formula	space group	system	functional	AIMD crystal volume at 700 K [A^3/atom]
Ag<sub>4</sub>Pt<sub>3</sub>IrAs	Amm2	temperature: 700, phases: crystal	r2SCAN+rVV10	16.68